Simulation summary

Q: What does DFT-PBEsol give for In₇GaAs₄Bi₄ [Pm] (uniaxial strain ε = -1% along [010])?
A: The energy relative to the unstrained structure is 0.435 meV per atom and the uniaxial stress (+ tensile, − compressive) is -0.416 GPa.

Task: estimate the MACE-MPA-0 (machine-learned potential) result for Ca₂PbBiO₆ [R3] ((101̄0)-plane biaxial strain: -1.5%, cell clamped out of plane).
Answer: energy relative to the unstrained structure 4.891 meV per atom and average in-plane stress (tensile positive) -3.623 GPa

Task: estimate the AM05 result for YBO₂Se [Cmc2₁] (uniaxial strain ε = +1.2% along [010]).
Answer: energy relative to the unstrained structure 0.543 meV per atom and uniaxial stress (+ tensile, − compressive) 0.743 GPa

Q: What does PET-OMAD-S (machine-learned potential) give for Y3ScO6 [R3] (+1.6% uniaxial strain along [0001], other dimensions held)?
A: The energy relative to the unstrained structure is 2.006 meV per atom and the uniaxial stress (+ tensile, − compressive) is 3.045 GPa.